Calculated properties

orthorhombic barium calcium cadmium antimonide BaCaCdSb2 (Cmc2_1, orthorhombic) was studied in r²SCAN, where its reciprocal of the direction-averaged inverse hole effective mass equals 0.246 m0. rhombohedral bismuth thallium fluoride BiTlF6 (R-3, rhombohedral) was studied in HSE, where its calculated direct band gap equals 4.381 eV. trigonal AsLaO6Pt (P312, trigonal) was studied in LDA, where its reciprocal of the direction-averaged inverse hole effective mass equals 2.335 m0, its Hill-averaged shear modulus GH equals 58.35 GPa, its Hill-averaged Young's modulus equals 157.3 GPa, its C11 equals 286.9 GPa and its C12 equals 171.1 GPa. Within HSEsol, trigonal hafnium zirconium titanium nitride HfZrTiN3 (P3m1, trigonal) is found to have a density of states within about 0.2 eV of the Fermi energy of 0.293 states/eV per atom.